| formula | symmetry | case | functional | remark | result | observed |
|---|---|---|---|---|---|---|
| LaAl(PO4)2 | P-3 | at 300 K | r²SCAN | - | lattice thermal conductivity 3.2 W/m·K; isotopically pure κph 3.2 W/m·K; polycrystalline lattice thermal conductivity (100 nm grain size) 2.8 W/m·K; phonon thermal diffusivity Dph 1.4 mm²/s; CV 2.29 MJ/(m³ K); heat-capacity-weighted anharmonic linewidth-to-frequency ratio in percent 3.5 | - |
| hexagonal RbAgTe | P63/mmc, hexagonal | evaluated at temperature T = 300 K | r2SCAN+rVV10 | - | lattice thermal conductivity κL in the a direction 1.8 W/m·K; κ_lat (b axis) 1.8 W/m·K; κph ∥ c 0.85 W/m·K | - |
| FeIn2TeO8 | Cmmm | at 600 K | r2SCAN+U | - | lattice thermal conductivity 5.4 W/m·K; isotopically pure κph 5.4 W/m·K; polycrystalline lattice thermal conductivity (100 nm grain size) 4.5 W/m·K; phonon thermal diffusivity Dph 1.6 mm²/s; CV 3.25 MJ/(m³ K); heat-capacity-weighted anharmonic linewidth-to-frequency ratio in percent 4.6 | - |
| tetragonal lanthanum vanadate | I41/amd, tetragonal | evaluated at temperature T = 600 K | r²SCAN | - | lattice thermal conductivity 4.0 W/m·K; isotopically pure κph 4.0 W/m·K; polycrystalline lattice thermal conductivity (100 nm grain size) 3.3 W/m·K; phonon thermal diffusivity Dph 1.6 mm²/s; CV 2.49 MJ/(m³ K); heat-capacity-weighted anharmonic linewidth-to-frequency ratio in percent 4.1 | - |
| Ag2In2Te3S | C2 | at 300 K | r2SCAN+rVV10 | - | lattice thermal conductivity 0.83 W/m·K; isotopically pure κph 0.84 W/m·K; polycrystalline lattice thermal conductivity (100 nm grain size) 0.59 W/m·K; phonon thermal diffusivity Dph 0.64 mm²/s; CV 1.30 MJ/(m³ K); heat-capacity-weighted anharmonic linewidth-to-frequency ratio in percent 5.7 | - |
| cubic ordered GaSb0.75As0.25 | P-43m, cubic | evaluated at temperature T = 600 K | r2SCAN+rVV10 | - | lattice thermal conductivity 11 W/m·K; isotopically pure κph 11 W/m·K; polycrystalline lattice thermal conductivity (100 nm grain size) 5.4 W/m·K; phonon thermal diffusivity Dph 7.4 mm²/s; CV 1.52 MJ/(m³ K); heat-capacity-weighted anharmonic linewidth-to-frequency ratio in percent 1.4 | - |
| orthorhombic V4Fe2Si5 | Ibam, orthorhombic | evaluated at temperature T = 600 K | r²SCAN | metallic, and in good metals electrons carry most of the heat; the lattice part leaves out scattering by electrons, so may be too high | lattice thermal conductivity 4.8 W/m·K; isotopically pure κph 4.8 W/m·K; polycrystalline lattice thermal conductivity (100 nm grain size) 3.8 W/m·K; phonon thermal diffusivity Dph 1.5 mm²/s; CV 3.22 MJ/(m³ K); heat-capacity-weighted anharmonic linewidth-to-frequency ratio in percent 1.9 | - |
| 211 MAX phase vanadium aluminum carbide | - | evaluated at temperature T = 600 K | r²SCAN | metallic, and in good metals electrons carry most of the heat; by r2SCAN, their part is 40 W/(m K) at 300 K; the lattice part leaves out scattering by electrons, so may be too high | lattice thermal conductivity κL in the a direction 42 W/m·K; κ_lat (b axis) 42 W/m·K; κph ∥ c 16 W/m·K | - |
| cubic CrAsTe | P213, cubic | evaluated at temperature T = 300 K | r²SCAN | - | lattice thermal conductivity 15 W/m·K; isotopically pure κph 16 W/m·K; polycrystalline lattice thermal conductivity (100 nm grain size) 6.7 W/m·K; phonon thermal diffusivity Dph 8.4 mm²/s; CV 1.79 MJ/(m³ K); heat-capacity-weighted anharmonic linewidth-to-frequency ratio in percent 0.42 | - |
| monoclinic Ni5O8 | C2/m, monoclinic | evaluated at temperature T = 300 K | r2SCAN+U | - | lattice thermal conductivity κL in the a direction 21 W/m·K; κ_lat (b axis) 46 W/m·K; κph ∥ c 45 W/m·K | - |
| rhombohedral holmium oxyfluoride | - | evaluated at temperature T = 600 K | r²SCAN | - | lattice thermal conductivity κL in the a direction 3.8 W/m·K; κ_lat (b axis) 3.8 W/m·K; κph ∥ c 2.6 W/m·K | - |
| orthorhombic AgNiF3 | Cmcm, orthorhombic | evaluated at temperature T = 300 K | r2SCAN+U | - | lattice thermal conductivity 3.0 W/m·K; isotopically pure κph 3.0 W/m·K; polycrystalline lattice thermal conductivity (100 nm grain size) 2.6 W/m·K; phonon thermal diffusivity Dph 0.99 mm²/s; CV 3.03 MJ/(m³ K); heat-capacity-weighted anharmonic linewidth-to-frequency ratio in percent 3.9 | - |
| rhombohedral MoTeO6 | R-3, rhombohedral | evaluated at temperature T = 300 K | r²SCAN | - | lattice thermal conductivity κL in the a direction 18 W/m·K; κ_lat (b axis) 18 W/m·K; κph ∥ c 25 W/m·K | - |
| tetragonal Ba2Fe2OS2F2 | I4/mmm, tetragonal | evaluated at temperature T = 300 K | r²SCAN | - | lattice thermal conductivity 3.2 W/m·K; isotopically pure κph 3.2 W/m·K; polycrystalline lattice thermal conductivity (100 nm grain size) 2.3 W/m·K; phonon thermal diffusivity Dph 1.5 mm²/s; CV 2.11 MJ/(m³ K); heat-capacity-weighted anharmonic linewidth-to-frequency ratio in percent 3.6 | - |
| orthorhombic BaCa2(CO3)2F2 | Cmcm, orthorhombic | evaluated at temperature T = 300 K | r²SCAN | - | lattice thermal conductivity κL in the a direction 2.0 W/m·K; κ_lat (b axis) 1.8 W/m·K; κph ∥ c 2.2 W/m·K | - |
| tetragonal ZnSnAs2 (zinc tin arsenide) | P-4m2, tetragonal | evaluated at temperature T = 300 K | r2SCAN+rVV10 | - | lattice thermal conductivity κL in the a direction 22 W/m·K; κ_lat (b axis) 22 W/m·K; κph ∥ c 19 W/m·K | ZnSnAs2 (chalcopyrite, I-42d): thermal conductivity = 15 W/(m K) (300 K) |